Calculated properties

When SiH2N(C(CH3)(NCH3))(CH3) adsorbed on Ni/Si-terminated NiSi(010) (axes b < a < c) is calculated with rev-vdW-DF2, the net Bader charge of the adsorbate is -1.35 e, the ΔΦ_ads at an area of 1.16 nm² per adsorbate is -0.94 eV and the highest harmonic vibrational frequency of the adsorbate is 3016 cm-1.
When the aqueous reaction HF + SiF3(CH2OH) → CH3OH + SiF4 (undissociated molecules at 1 mol/L in pure water, no explicit solvent) is calculated with r2SCAN-D4/SMD//B3LYP-D4 (remark: checked against only a few measurements; the continuum hydrates HF too weakly), the ΔG at 25 °C is -130.1 kJ/mol.
We ran rev-vdW-DF2 on the band of the bend of OH bonded to two Hf (mixed with the Si-O stretch of O bonded to Hf and Si; the higher in wavenumber of 2 such; one mode per cell) at the reacting site after the step O-H* + SiMe3Cl → O-SiMe3* + HCl on OH-covered monoclinic HfO2(-111) (2.3 terminal OH nm⁻², 2.3 bridging OH nm⁻²) (1.3 nm² cell) (remark: such values missed their lab check in r2SCAN+rVV10; the product may have lower forms) and found that its ν̃_harm is 975 cm-1.
When the reactant complex of the gas-phase reaction HfCp2Cl2 + cyclo[OSiH2OSiH2OSiH2] → Hf(OSiH2OSiH2OSiH2(cyclo[CHCHCHCHCH]))CpCl2 (singlet; second reactant: a molecular model of a siloxane ring of three Si; surface modeled: silica) is calculated with ωB97X-D3(BJ), the Si-C bond distance (bond that forms during the reaction) is 3.99 Å and the Si-C Mayer bond order (bond formed by the reaction) is 0.00.
We ran r2SCAN+rVV10 on the band of the symmetric C-H stretch of CH3 bonded to Si (3 modes per cell) at the reacting site after the step O-H* + SiMe3(NMe2) → O-SiMe3* + HNMe2 on α-quartz SiO2(10-10) surface with 7.6 vicinal silanols/nm² (1.3 nm² cell) (remark: such values missed their lab check in r2SCAN+rVV10; the product may have lower forms) and found that its ν̃_harm of the band's lowest-wavenumber component is 3011 cm-1 and its upper end of the band's harmonic frequency range is 3024 cm-1.
When an intermediate of the gas-phase ligand exchange Si(CH3)3(N(CH3)2) + SiCl(CH3)3 → SiCl(CH3)2(N(CH3)2) + Si(CH3)4 (singlet, whose only reacting bonds are the old Si-C and the new Si-C) is calculated with ωB97M-V//ωB97X-D3(BJ) (remark: not checked against measurements), the relative enthalpy at 298 K (vs. separated reactants) is 182.7 kJ/mol.
When an O atom (bonded to 1 In and 2 Zn; 2.64 Å from the defect) at interstitial H (charge -1; as H on metal; nearest metals Ga at 1.7 Å, In at 1.9 Å, Zn at 2.8 Å, Zn at 2.9 Å and Zn at 3.2 Å) in amorphous In-Ga-Zn oxide (In:Ga:Zn = 1:1:2) is calculated with r²SCAN (remark: such values missed their lab check; a learned potential made the glass; usually not the lowest form at this charge), the ¹⁷O QCC (C_Q) is 4.13 MHz and the quadrupole asymmetry parameter η is 0.28.
When a free-standing (111) film of 6 cation layers cut from monoclinic (P21/c) ZrO2 (bare, doped with 2 N for O and 1 O vacancy per 49 Å² cell, dopants in the second cation layer) is calculated with one-shot HSE06 on r2SCAN+rVV10 orbitals and geometries (remark: the same calculation in r2SCAN+rVV10 missed its lab check; includes a lasting rearrangement of the host; includes a move of the O vacancy to the surface), the E_seg relative to the film center (negative favors segregation) is -0.377 eV per N.
When a single Ni adatom at a B step (with a triangular microfacet) of Ir(111) is calculated with GGA-PBEsol, the adsorption energy difference between the foot of the step and the terrace (step minus terrace, negative if the step is favored) is -0.780 eV.
When Al on C's site in 4H-SiC [P63mc] (4H polytype, hexagonal (h) C site, charge +4, 1 unpaired electron, Al relaxed off the site, like an interstitial beside a vacancy, no free-carrier scattering, 1e20 defects/cm³, averaged over directions) is calculated with r2SCAN + T-matrix and Boltzmann transport (remark: this method missed its lab check on dopants that give free carriers; leaves out scattering by the defect's spin or reorientation; rough, as its electronic state depends on the k-points), the κ_lat at room temperature with the defects modeled as pure mass disorder is 373 W/mK.
We ran LAK ΔSCF on r2SCAN geometries on an N atom (bonded to 5 Ti at 2.06 to 2.15 Å; 3.1 Å from the defect's centre; in the electrode's outer plane) at N on O's site (2.0 Å into the amorphous ZrO2 from the electrode's outer plane) in a stack of TiN(001)/amorphous ZrO2/TiN(001) with an excess of 5.2 O atoms nm⁻² (remark: atoms' shifts narrowly missed their lab check; one small model of the interface) and found that its N 1s binding energy shift with respect to the same atom without the defect is -0.12 eV.
When P42/nmc-phase Hf0.5Zr0.5O2 whose cation sites are 3.12% Sr and whose O sites are 1.56% vacant, the vacancies compensating the dopant (clamped to the polar phase's (001) plane at -1% biaxial strain, in its own lowest orientation, one quasi-random Zr16Hf15SrO63 cell) is calculated with r²SCAN (remark: the same calculation in r2SCAN+rVV10 missed its lab check; the tetragonal cell has distorted in this method), the relative energy with respect to the ferroelectric Pca2_1 film is 39.9 meV per formula unit.
We ran PBEsol on rescaled r2SCAN geometries on cleavage through a sheet of Te on Ru sites in the (0001) plane of Ru [P63/mmc] (3.95 Te per nm² or 1 per 4 primitive cells of the plane, neutral cell, cut between atomic planes 2.13 Å apart) (remark: the same calculation in r2SCAN missed its lab check) and found that its E_seg per Te atom (bulk → relaxed cleavage surface, negative values weaken cohesion) is -2.78 eV and its relative shift of the relaxed separation work from the pure-crystal value is -29.0 %.
We ran r2SCAN+rVV10 on the etch step (*Ge)2(*SiH)Ge• + COF2(g) → (*Ge)2(*SiH)GeF + COF(g) (the dangling bond taking F from COF2) on Si0.5Ge0.5(100)-2×1 with one H saturating the dangling bond of each dimer atom (1.22 nm² cell) (remark: its k-points omit Γ, so the gap may be too wide; one random arrangement of the alloy) and found that its lowest unoccupied orbital energy ε_LUMO of the slab relative to E_vac (post-step, any volatile product removed) is -3.73 eV.
When a hafnium substitutional on aluminum next to a zinc substitutional on aluminum in sapphire (Al2O3) (charge 0, atom: Hf with 6 O at 2.02 to 2.05 Å, part of the defect) is calculated with PBEsol ΔSCF on r2SCAN geometries (remark: such values missed their lab check, which had only other elements; the frozen core may make Hf's shifts 10 to 20% too large), the Hf 4f core-level binding energy shift relative to substitutional Hf on the Al site in charge state +1 is -0.73 eV.
We ran r²SCAN on an O atom (bonded to 1 In and 2 Ga; 2.59 Å from the defect) at interstitial H (charge -1; as H on metal; nearest metals Ga at 1.7 Å, Zn at 1.8 Å, Ga at 2.7 Å, Ga at 3.1 Å and In at 3.2 Å) in amorphous In-Ga-Zn oxide (In:Ga:Zn = 2:3:1) (remark: not checked against measurements; a learned potential made the glass; usually not the lowest form at this charge; without the cell's charged background, about 0.2 eV higher per unit of positive charge; with the core hole its sign may differ) and found that its initial-state chemical shift of the O 1s binding energy from its mean in the defect-free film is -0.18 eV and its O 1s binding energy shift in the initial-state approximation, relative to the same atom without the defect is -0.24 eV.
We ran r²SCAN on an O atom (bonded to 2 Ga; 3.78 Å from the defect) at an O vacancy (charge 0; the missing O was bonded to 3 Ga; nearest metals Ga at 1.4 Å, Ga at 1.7 Å, Ga at 2.5 Å, Ga at 3.3 Å and Ga at 3.4 Å) in amorphous Ga2O3 (a-Ga2O3) (remark: not checked against measurements; a learned potential made the glass; with the core hole its sign may differ) and found that its initial-state chemical shift of the O 1s binding energy from its mean in the defect-free film is 0.31 eV and its O 1s binding energy shift in the initial-state approximation, relative to the same atom without the defect is 0.05 eV.
We ran r²SCAN on an O atom (bonded to 1 In and 2 Zn; 3.73 Å from the defect) at interstitial H (charge -1; as a hydroxyl; nearest metals Zn at 2.5 Å, In at 2.5 Å, Zn at 2.5 Å, Zn at 2.6 Å and In at 2.7 Å) in amorphous 2:1:3 indium-gallium-zinc oxide (remark: not checked against measurements; a learned potential made the glass; it may ionize in a larger cell; metals trap two of the electrons, and in HSE06 such forms are almost never as stable as charge +1; without the cell's charged background, about 0.2 eV higher per unit of positive charge; with the core hole its sign may differ) and found that its initial-state chemical shift of the O 1s binding energy from its mean in the defect-free film is -0.70 eV and its O 1s binding energy shift in the initial-state approximation, relative to the same atom without the defect is -0.37 eV.
We ran rev-vdW-DF2 on PH2 adsorbed on Al/Ru-terminated RuAl(110) (remark: this method missed its lab check) and found that its reaction energy of formation from gaseous PH3 and gaseous H2 is -2.08 eV.
We ran LAK on r2SCAN geometries on an O atom (bonded to 2 In and 1 Zn; 3.96 Å from the defect) at interstitial H (charge +1; as a hydroxyl; nearest metals Zn at 2.4 Å, Zn at 2.4 Å, Zn at 2.7 Å, In at 2.8 Å and Ga at 2.9 Å) in reduced-density amorphous InGaZnO4 (ρ = 5.24 g cm⁻³) (remark: such values missed their lab check; a learned potential made the glass; includes a lasting rearrangement of the glass) and found that its ¹⁷O QCC (C_Q) is 3.23 MHz.
When Pd impurity in ScAl [Pm-3m, No. 221] (rich limits set by the pure elements or spontaneous vacancies, ignoring other compounds) is calculated with RPBE on r2SCAN geometries (remark: the same calculation in r2SCAN missed its lab check; this route is in doubt), the Sc-rich equilibrium activation enthalpy of diffusion via V_Al, with its most stable site as the zero of energy is 2.66 eV and the activation energy for Al-vacancy-mediated diffusion at equilibrium under Al-rich conditions, referenced to the most stable site is 4.26 eV.
We ran DD-RSH-CAM on interstitial tungsten in galena (PbS) (remark: a lower state may be missing; spin-orbit coupling matters here, and is left out; less sure for a partly filled d or f shell; this method missed its lab check) and found that its trap level E_t − E_v (+3/+4) is 0.55 eV and its trap depth E_c − E_t (+3/+4) is 0.04 eV.
When a silicon substitutional on selenium in MgZn3Se4 [P-43m, No. 215] (an ordered alloy) is calculated with G0W0 from r2SCAN + r2SCAN relaxation energies (remark: an unsure finite-size correction; the host's gap may be too narrow; not converged with the cell's size; not checked against measurements), the trap level E_t − E_v (+2/+4) is 0.68 eV.
When the complex of a regular Si–Si bond and added O close to the Si(001)–SiO2 interface (structural model 2) (1.9 Å into the Si from interface 1) is calculated with HISS (remark: one site in one model; shallow levels aren't counted), the stable defect charge state q from VBM to CBM of Si is 0.00 e.
We ran HSE on interstitial Ru in GeAsSe [Pnna] (remark: a lower state may be missing; the guest may have taken a host atom's site; a charge may not be stable; a further charge may be stable; this method missed its lab check) and found that its lower end of the stable charge-state range is -2 e.
When Ge substituting for Zn, with H added, near the a-HfO2/a-InGaZn4O7 interface (1.7 Å into the amorphous InGaZn4O7 from interface 1) is calculated with r²SCAN (remark: one site in one model; not checked against measurements), the energy change on passivation, atoms exchanged with H2 molecules, Fermi level at midgap of amorphous InGaZn4O7 (negative if exothermic) is -1.43 eV.
When Li on Zn's site next to N on O's site in wurtzite ZnO [P63mc] (in its lowest form at each charge) is calculated with DD-r2SCAN (remark: not checked against measurements), the lowest principal value of the defect elastic dipole, q = -1, Fermi energy at the valence-band maximum (expansion positive) is -1.6 eV, the middle eigenvalue of the elastic dipole tensor, charge state -1, E_F at the valence band maximum (positive for lattice expansion) is -0.3 eV and the largest principal value of the elastic dipole tensor in charge state -1 with the Fermi level at the VBM (positive for lattice expansion) is -0.3 eV.
When N on O's site near the interface of amorphous SiO2 on amorphous InGaZnO4 (1.3 Å into the amorphous InGaZnO4 from interface 1, at a site bonded to 1 Ga + 2 In) is calculated with TASK (remark: one site in one model; the glass itself may hold the carrier; includes a wider rearrangement of the stack; a lower state of another sort isn't counted; not converged with the cell's size; an unsure charge correction; the same calculation in HSE06 missed its lab check), the thermodynamic transition level ε(+5/0) relative to the valence band maximum of amorphous InGaZnO4 is 0.91 eV.
We ran ωB97X-D3(BJ) on gaseous Hf(GeH3)(NMe2)3⁻ (doublet, anion of: tris(dimethylamido)(germyl)hafnium) (remark: the ion is at best metastable) and found that its zero-point vibrational energy (ZPVE) is 7.179 eV.
We ran r²SCAN on an O atom (bonded to 1 In and 2 Ga; 3.49 Å from the defect) at interstitial H (charge +1; as a hydroxyl; nearest metals Ga at 2.3 Å, Ga at 2.4 Å, Ga at 2.7 Å, Ga at 2.8 Å and In at 2.9 Å) in a-InGaO (In:Ga = 1:1) (remark: such values missed their lab check; a learned potential made the glass) and found that its ¹⁷O QCC (C_Q) is 6.05 MHz and its quadrupole asymmetry parameter η is 0.37.
When gaseous ZrMe (name: methylzirconium) is calculated with G0W0@ωB97X-D3(BJ)//ωB97X-D3(BJ) (remark: not checked against measurements; a ground state's spin is unsure), the E_B of occupied level 1 (numbered from the HOMO, degenerate levels grouped) is 6.0 eV, the E_B of occupied level 2 (numbered from the HOMO, degenerate levels grouped) is 6.6 eV, the E_B of occupied level 3 (numbered from the HOMO, degenerate levels grouped) is 7.0 eV, the E_B of occupied level 4 (numbered from the HOMO, degenerate levels grouped) is 10.0 eV, the E_B of occupied level 5 (numbered from the HOMO, degenerate levels grouped) is 13.9 eV and the E_B of occupied level 6 (numbered from the HOMO, degenerate levels grouped) is 21.6 eV.
We ran HISS on V_O near the SiO2/polar-face 4H-SiC interface (model 3) (0.6 Å into the amorphous SiO2 from interface 2, the C face, (000-1), of 4H-SiC against SiO2, total charge 0, reaction: Si-C + H2O → Si-OH + H-C) (remark: one path at one site in one model; the bonds that change differ from those named; may include a change elsewhere in the stack; not checked against measurements) and found that its initial-state energy relative to the isolated neutral site and gas-phase H2O is -0.17 eV, its transition-state energy relative to the isolated neutral site and gas-phase H2O is 2.97 eV and its ΔE_FS vs. neutral site + H2O(g) is -0.33 eV.